| crystal | space group | theory | mean atomic volume [A^3/atom] |
|---|---|---|---|
| Co1 Ge1 Pd3 Si3 | #6 | DFT (LDA) | 13.8 |